Simulation summary

- 4H-SiC(0001) with single-bilayer steps and hydrogen passivation everywhere but the reaction site, reaction SiH3* + H* → SiH2* + H2(g) (elimination from an adsorbed fragment; the group's H leaves with the other site's H, and its Si atom bonds to that site) at two neighbouring atoms of a step's edge (C-SiH3 and C-H), surface supercell of 2.62 nm²: r2SCAN+rVV10 length of the new Si-C bond in the product 1.98 Å